Simulation summary

With r²SCAN+rVV10, we obtain for Pt$_{5}$Se$_{4}$ (001) on a Te$_{3}$SeO$_{8}$ (001) substrate (remark: this method failed a lab check: work of separation) an interfacial work of separation of 0.32 J/m2.